First-principles data

zircon-type ZrSiO4, V(O)-Cl(O), in the energetically most favorable arrangement on its migration route by HSE06 (remark: not checked against measurements) → min eig(P_ij), elastic dipole tensor, q = +3, E_F − E_VBM = 0 (positive for expansion) 4.6 eV, middle of the three eigenvalues of the elastic dipole P, charge state q = +3, Fermi level pinned at the VBM, P > 0 for expansion 16.2 eV, maximum eigenvalue of the elastic dipole tensor P_ij for q = +3 and E_F = E_VBM (positive = expansive) 22.2 eV